DFT results

* Li3NbS3Te (R3m, rhombohedral), biaxially strained by +1% in the (0001) plane: PBEsol+DMFT largest screened d-shell local moment in the paramagnetic phase 0.061 Bohr magnetons, largest equal-time local magnetic moment of any d shell 1.668 Bohr magnetons
* La6TeS12 (R-3): DFT (PBEsol) lowest optical phonon frequency at Γ (imaginary shown as negative) 59.92 cm-1
* ordered K0.5Na0.5GeH3 (Pm, monoclinic): r²SCAN+D3(BJ) orientationally averaged electronic relative permittivity ε_r,∞ 3.666, directionally averaged long-wavelength refractive index 1.915
* At6F3LaY2 (Cm, monoclinic): r²SCAN+D3(BJ) lowest optical phonon frequency at Γ (imaginary shown as negative) 50.08 cm-1
* ordered Ga0.75Al0.25P0.25As0.75 (Pmm2, orthorhombic), uniaxial [010] strain of +1.5%: DFT (PBEsol) (remark: without LO-TO splitting) highest phonon wavenumber at q = 0 (without LO–TO splitting) 412 cm-1
* Au2PdZn2 (R-3m, rhombohedral), biaxially strained by -1.5% in the (0001) plane: r2SCAN meta-GGA lowest optical phonon frequency at Γ (imaginary shown as negative) 97.69 cm-1
* molybdenum tetraboride (MoB4) (P6_3/mmc, hexagonal): r2SCAN meta-GGA room-temperature resistivity 9 μΩ cm
* ordered In0.5Ga0.5BAs2 (Amm2, orthorhombic): PET-MAD-S 1.6 (machine-learned potential) lowest optical phonon frequency at Γ (imaginary shown as negative) 59.02 cm-1
* CsPbAlCl6 (P312): MACE-MPA-0+D3(BJ) (machine-learned potential) bulk modulus B_0 17 GPa
* ordered InTe0.5S0.5 (Pmn2_1, orthorhombic): r2SCAN meta-GGA (remark: doubtful: it relaxed to a cell whose proportions differ from the given one's by over 8%) bulk modulus B_0 21 GPa
* Al3AsGaN3 (R3m, rhombohedral): HSE06 hybrid DFT computed band gap 0.0 eV
* ordered Ba0.5Sr0.5Fe2PAs (Amm2, orthorhombic): r²SCAN-L E_form -0.7 eV atom⁻¹